tetragonal PH4Br (P4/nmm, no. 129); r2SCAN+rVV10; main component Vzz of the EFG tensor at P: -0.192 ×10²¹ V/m²; P quadrupolar asymmetry parameter ηQ: 0.00; main component Vzz of the EFG tensor at H: 1.57 ×10²¹ V/m²; H quadrupolar asymmetry parameter ηQ: 0.01; absolute value of eQV_zz/h at the hydrogen nucleus: 0.108 MHz; position of the highest-frequency peak in the hydrogen NQR spectrum: 0.081 MHz
hexagonal MgCo3B2 (P6/mmm, no. 191); r²SCAN; main component Vzz of the EFG tensor at Mg: -0.18 ×10²¹ V/m²; Mg quadrupolar asymmetry parameter ηQ: 0.00; absolute value of eQV_zz/h at the magnesium nucleus: 0.879 MHz; position of the highest-frequency peak in the magnesium NQR spectrum: 0.264 MHz; main component Vzz of the EFG tensor at Co: 2.93 ×10²¹ V/m²; Co quadrupolar asymmetry parameter ηQ: 0.23
C10H10ClFN2OS (P-1); r2SCAN+rVV10; main component Vzz of the EFG tensor at F: 27.3 ×10²¹ V/m²; F quadrupolar asymmetry parameter ηQ: 0.17
monoclinic C6H6BrNO2 (P21/c, no. 14); r2SCAN+rVV10; main component Vzz of the EFG tensor at N: 1.66 ×10²¹ V/m²; N quadrupolar asymmetry parameter ηQ: 0.41; absolute value of eQV_zz/h at the nitrogen nucleus: 0.819 MHz; position of the highest-frequency peak in the nitrogen NQR spectrum: 0.697 MHz; main component Vzz of the EFG tensor at Br: -7.23 ×10²¹ V/m²; Br quadrupolar asymmetry parameter ηQ: 0.39
BaMgPd2Zn2 (P-3m1); r²SCAN; main component Vzz of the EFG tensor at Ba: -11.2 ×10²¹ V/m²; Ba quadrupolar asymmetry parameter ηQ: 0.00; absolute value of eQV_zz/h at the barium nucleus: 63.7 MHz; position of the highest-frequency peak in the barium NQR spectrum: 31.8 MHz; main component Vzz of the EFG tensor at Mg: 0.96 ×10²¹ V/m²; Mg quadrupolar asymmetry parameter ηQ: 0.00
Ca2NiRh3Sb4 (P-4m2); r²SCAN; main component Vzz of the EFG tensor at Ca: 0.61 ×10²¹ V/m²; Ca quadrupolar asymmetry parameter ηQ: 0.56; absolute value of eQV_zz/h at the calcium nucleus: 0.598 MHz; position of the highest-frequency peak in the calcium NQR spectrum: 0.124 MHz; main component Vzz of the EFG tensor at Ni: 0.00 ×10²¹ V/m²
orthorhombic Ho3Pd4Ge4 (Immm, no. 71); r²SCAN; main component Vzz of the EFG tensor at Pd: -4.35 ×10²¹ V/m²; Pd quadrupolar asymmetry parameter ηQ: 0.22; absolute value of eQV_zz/h at the palladium nucleus: 69.4 MHz; position of the highest-frequency peak in the palladium NQR spectrum: 20.6 MHz
orthorhombic UTcS3 (Pnma, no. 62); r²SCAN; main component Vzz of the EFG tensor at Tc: -3.87 ×10²¹ V/m²; Tc quadrupolar asymmetry parameter ηQ: 0.78; absolute value of eQV_zz/h at the technetium nucleus: 12.1 MHz; position of the highest-frequency peak in the technetium NQR spectrum: 1.91 MHz